Computed values

formula; space group; functional; remark; formation energy [eV/atom]
CdBiP; C2; DFT-PBEsol; -; 0.06
GaB4As4Sb; Imm2; optB88-vdW; doubtful: it includes the strain energy of another functional's geometry; 0.12